Simulation summary

We ran r2SCAN on the (0001) facet of Sc3B4O in P-6m2 and found that its surface energy is 1.6 J/m².